Calculated properties

MoO3 [P4/nmm] by r2SCAN -> elastic constant C44 44.49 GPa, Poisson's ratio (Hill average) 0.227, longitudinal speed of sound in a polycrystal 7.137 km/s, transverse speed of sound in a polycrystal 4.239 km/s, elastic Debye temperature 577.3 K [expt.: MoO3 (Pnma): Debye temperature = 340 K (calorimetric, specific heat)]
CoPt3Ni3 [R3m] by EAM (force field) -> elastic constant C44 58.24 GPa, Poisson's ratio (Hill average) 0.359, longitudinal speed of sound in a polycrystal 4.219 km/s, transverse speed of sound in a polycrystal 1.980 km/s, elastic Debye temperature 284.9 K
Ga4NPAs2 [I-42m] by PET-MAD-S 1.6 (machine-learned potential) -> elastic constant C44 68.83 GPa, Poisson's ratio (Hill average) 0.246, Vickers hardness (empirical estimate) 8.001 GPa, longitudinal speed of sound in a polycrystal 5.485 km/s, transverse speed of sound in a polycrystal 3.182 km/s, elastic Debye temperature 395.4 K
Mg2PtAl [P6_3/mmc] by EAM (force field) -> elastic constant C44 21.08 GPa, Poisson's ratio (Hill average) 0.380, longitudinal speed of sound in a polycrystal 3.524 km/s, transverse speed of sound in a polycrystal 1.548 km/s, elastic Debye temperature 191.5 K